Computed values

Within scalar-relativistic PBE0, a two-atom system of uncharged Cu and As in free space (lowest electronic state found, relative to the separate atoms) (remark: not checked against measurements) is found to have a two-body interaction energy at 0.6 Å separation of 833.5 eV, a two-body interaction energy at 0.7 Å separation of 481.5 eV, a two-body interaction energy at 0.8 Å separation of 286.4 eV, a two-body interaction energy at 0.9 Å separation of 167.2 eV, a two-body interaction energy at 1 Å separation of 98.55 eV and a two-body interaction energy at 1.1 Å separation of 59.54 eV.
an isolated pair of neutral Li and Cs atoms (lowest electronic state found, relative to the separate atoms) was studied in scalar-relativistic ωB97M-V (remark: not checked against measurements), where its two-body interaction energy at 0.35 Å separation equals 963.6 eV, its two-body interaction energy at 0.4 Å separation equals 700.8 eV, its two-body interaction energy at 0.45 Å separation equals 525.9 eV, its two-body interaction energy at 0.5 Å separation equals 403.1 eV, its two-body interaction energy at 0.6 Å separation equals 245.1 eV and its two-body interaction energy at 0.7 Å separation equals 153.8 eV.
Within scalar-relativistic Hartree-Fock, a two-atom system of uncharged P and Ca in free space (lowest electronic state found, relative to the separate atoms) (remark: not checked against measurements) is found to have a two-body interaction energy at 1.6 Å separation of 9.843 eV, a two-body interaction energy at 1.8 Å separation of 5.394 eV, a two-body interaction energy at 2 Å separation of 2.804 eV and a two-body interaction energy at 2.2 Å separation of 0.949 eV.
a two-atom system of uncharged Y and Bi in free space (lowest electronic state found, relative to the separate atoms) was studied in scalar-relativistic CCSD(T) (remark: not checked against measurements; lacks spin-orbit coupling, which matters here), where its two-body interaction energy at 2 Å separation equals 5.402 eV, its two-body interaction energy at 2.2 Å separation equals 0.899 eV, its two-body interaction energy at 2.4 Å separation equals -1.157 eV and its two-body interaction energy at 2.6 Å separation equals -1.896 eV.
an isolated pair of neutral Na and Br atoms (lowest electronic state found, relative to the separate atoms) was studied in scalar-relativistic r²SCAN (remark: not checked against measurements), where its two-body interaction energy at 1.1 Å separation equals 43.72 eV, its two-body interaction energy at 1.2 Å separation equals 30.07 eV, its two-body interaction energy at 1.3 Å separation equals 20.74 eV, its two-body interaction energy at 1.4 Å separation equals 13.94 eV, its two-body interaction energy at 1.5 Å separation equals 8.814 eV and its two-body interaction energy at 1.6 Å separation equals 4.964 eV.
Within scalar-relativistic MP2, a two-atom system of uncharged Pd and Hf in free space (lowest electronic state found, relative to the separate atoms) (remark: not checked against measurements; lacks spin-orbit coupling, which matters here) is found to have a two-body interaction energy at 1.1 Å separation of 133.3 eV, a two-body interaction energy at 1.3 Å separation of 48.81 eV, a two-body interaction energy at 1.4 Å separation of 28.43 eV, a two-body interaction energy at 2 Å separation of -3.514 eV and a two-body interaction energy at 2.2 Å separation of -3.950 eV.
a two-atom system of uncharged B and Ge in free space (lowest electronic state found, relative to the separate atoms) was studied in scalar-relativistic Hartree-Fock (remark: not checked against measurements), where its two-body interaction energy at 0.8 Å separation equals 72.96 eV, its two-body interaction energy at 0.9 Å separation equals 47.47 eV, its two-body interaction energy at 1 Å separation equals 31.50 eV, its two-body interaction energy at 1.1 Å separation equals 20.96 eV, its two-body interaction energy at 1.2 Å separation equals 13.54 eV and its two-body interaction energy at 1.3 Å separation equals 8.151 eV.
an isolated pair of neutral Mn and W atoms (lowest electronic state found, relative to the separate atoms) was studied in scalar-relativistic PBE0 (remark: not checked against measurements; lacks spin-orbit coupling, which matters here), where its two-body interaction energy at 1.6 Å separation equals 3.359 eV, its two-body interaction energy at 1.8 Å separation equals 0.513 eV and its two-body interaction energy at 2 Å separation equals -0.536 eV.
Within scalar-relativistic CCSD(T), a two-atom system of uncharged F and Sb in free space (lowest electronic state found, relative to the separate atoms) (remark: not checked against measurements) is found to have a two-body interaction energy at 1.1 Å separation of 43.66 eV, a two-body interaction energy at 1.2 Å separation of 24.04 eV, a two-body interaction energy at 1.3 Å separation of 12.02 eV, a two-body interaction energy at 1.4 Å separation of 4.793 eV, a two-body interaction energy at 1.5 Å separation of 0.525 eV and a two-body interaction energy at 1.6 Å separation of -1.915 eV.
Within scalar-relativistic r²SCAN, a two-atom system of uncharged H and B in free space (lowest electronic state found, relative to the separate atoms) (remark: not checked against measurements) is found to have a two-body interaction energy at 0.05 Å separation of 1125.6 eV, a two-body interaction energy at 0.07 Å separation of 733.3 eV, a two-body interaction energy at 0.1 Å separation of 452.8 eV, a two-body interaction energy at 0.125 Å separation of 329.9 eV, a two-body interaction energy at 0.15 Å separation of 252.6 eV and a two-body interaction energy at 0.2 Å separation of 162.7 eV.
a two-atom system of uncharged He and Zn in free space (lowest electronic state found, relative to the separate atoms) was studied in scalar-relativistic Hartree-Fock (remark: not checked against measurements), where its two-body interaction energy at 0.6 Å separation equals 79.94 eV, its two-body interaction energy at 0.7 Å separation equals 49.78 eV, its two-body interaction energy at 0.8 Å separation equals 31.43 eV, its two-body interaction energy at 0.9 Å separation equals 20.07 eV, its two-body interaction energy at 1 Å separation equals 13.11 eV and its two-body interaction energy at 1.1 Å separation equals 8.838 eV.
Within scalar-relativistic CCSD(T), an isolated pair of neutral Cl and Ru atoms (lowest electronic state found, relative to the separate atoms) (remark: not checked against measurements; less sure, as one determinant describes the pair poorly) is found to have a two-body interaction energy at 0.3 Å separation of 5329.3 eV.
Within scalar-relativistic ωB97M-V, a two-atom system of uncharged N and In in free space (lowest electronic state found, relative to the separate atoms) (remark: not checked against measurements) is found to have a two-body interaction energy at 1.6 Å separation of 1.465 eV, a two-body interaction energy at 1.8 Å separation of -0.936 eV and a two-body interaction energy at 2 Å separation of -1.615 eV.
a two-atom system of uncharged H and Cl in free space (lowest electronic state found, relative to the separate atoms) was studied in scalar-relativistic ωB97M-V (remark: not checked against measurements), where its two-body interaction energy at 0.25 Å separation equals 285.4 eV, its two-body interaction energy at 0.3 Å separation equals 202.3 eV, its two-body interaction energy at 0.35 Å separation equals 147.9 eV, its two-body interaction energy at 0.4 Å separation equals 109.3 eV, its two-body interaction energy at 0.45 Å separation equals 80.86 eV and its two-body interaction energy at 0.5 Å separation equals 59.47 eV.
Within scalar-relativistic CCSD(T), an isolated pair of neutral Ag and Sb atoms (lowest electronic state found, relative to the separate atoms) (remark: not checked against measurements) is found to have a two-body interaction energy at 0.7 Å separation of 1111.2 eV, a two-body interaction energy at 0.8 Å separation of 670.4 eV, a two-body interaction energy at 0.9 Å separation of 422.6 eV, a two-body interaction energy at 1 Å separation of 273.8 eV, a two-body interaction energy at 1.1 Å separation of 178.3 eV and a two-body interaction energy at 1.2 Å separation of 114.5 eV.
a two-atom system of uncharged Ni and Ta in free space (lowest electronic state found, relative to the separate atoms) was studied in scalar-relativistic MP2 (remark: not checked against measurements), where its two-body interaction energy at 0.35 Å separation equals 7312.0 eV and its two-body interaction energy at 0.7 Å separation equals 704.9 eV.
Within scalar-relativistic PBE0, a two-atom system of uncharged Si and Kr in free space (lowest electronic state found, relative to the separate atoms) (remark: not checked against measurements) is found to have a two-body interaction energy at 0.5 Å separation of 1044.3 eV, a two-body interaction energy at 0.6 Å separation of 592.2 eV, a two-body interaction energy at 0.7 Å separation of 353.6 eV, a two-body interaction energy at 0.8 Å separation of 227.0 eV, a two-body interaction energy at 0.9 Å separation of 153.1 eV and a two-body interaction energy at 1 Å separation of 105.8 eV.
Within scalar-relativistic CCSD(T), a two-atom system of uncharged Si and Sr in free space (lowest electronic state found, relative to the separate atoms) (remark: not checked against measurements) is found to have a two-body interaction energy at 2 Å separation of 2.866 eV, a two-body interaction energy at 2.2 Å separation of 1.337 eV, a two-body interaction energy at 2.4 Å separation of -0.093 eV and a two-body interaction energy at 2.6 Å separation of -0.866 eV.
an isolated pair of neutral Ar atoms (lowest electronic state found, relative to the separate atoms) was studied in scalar-relativistic r²SCAN (remark: this method missed its lab check on noble gases' repulsion below 80 eV), where its two-body interaction energy at 1 Å separation equals 94.68 eV, its two-body interaction energy at 1.1 Å separation equals 64.84 eV, its two-body interaction energy at 1.2 Å separation equals 46.71 eV, its two-body interaction energy at 1.3 Å separation equals 35.37 eV, its two-body interaction energy at 1.4 Å separation equals 27.29 eV and its two-body interaction energy at 1.5 Å separation equals 20.63 eV.
Within scalar-relativistic MP2, a two-atom system of uncharged Ga and Tc in free space (lowest electronic state found, relative to the separate atoms) (remark: not checked against measurements) is found to have a two-body interaction energy at 0.3 Å separation of 8440.6 eV, a two-body interaction energy at 0.35 Å separation of 5675.9 eV, a two-body interaction energy at 0.4 Å separation of 3927.2 eV, a two-body interaction energy at 0.45 Å separation of 2819.1 eV, a two-body interaction energy at 0.5 Å separation of 2073.8 eV and a two-body interaction energy at 0.6 Å separation of 1086.2 eV.
Within scalar-relativistic ωB97M-V, a two-atom system of uncharged Fe and Cu in free space (lowest electronic state found, relative to the separate atoms) (remark: not checked against measurements) is found to have a two-body interaction energy at 1.2 Å separation of 30.42 eV, a two-body interaction energy at 1.3 Å separation of 19.36 eV, a two-body interaction energy at 1.4 Å separation of 11.95 eV, a two-body interaction energy at 1.5 Å separation of 7.305 eV, a two-body interaction energy at 1.6 Å separation of 4.316 eV and a two-body interaction energy at 1.8 Å separation of 0.923 eV.
Within scalar-relativistic PBE0, a two-atom system of uncharged Be and Mo in free space (lowest electronic state found, relative to the separate atoms) (remark: not checked against measurements) is found to have a two-body interaction energy at 0.1 Å separation of 11416.6 eV, a two-body interaction energy at 0.125 Å separation of 7863.5 eV, a two-body interaction energy at 0.15 Å separation of 5682.9 eV, a two-body interaction energy at 0.2 Å separation of 3318.8 eV, a two-body interaction energy at 0.25 Å separation of 2156.7 eV and a two-body interaction energy at 0.3 Å separation of 1471.4 eV.
Within scalar-relativistic Hartree-Fock, a two-atom system of uncharged Br and Y in free space (lowest electronic state found, relative to the separate atoms) (remark: not checked against measurements) is found to have a two-body interaction energy at 2.2 Å separation of -2.244 eV.
a two-atom system of uncharged Nb and Ta in free space (lowest electronic state found, relative to the separate atoms) was studied in scalar-relativistic MP2 (remark: not checked against measurements; lacks spin-orbit coupling, which matters here; far from CCSD(T), as second order isn't enough), where its two-body interaction energy at 1.4 Å separation equals 20.76 eV, its two-body interaction energy at 1.5 Å separation equals 8.474 eV, its two-body interaction energy at 1.6 Å separation equals 0.985 eV and its two-body interaction energy at 1.8 Å separation equals -5.867 eV.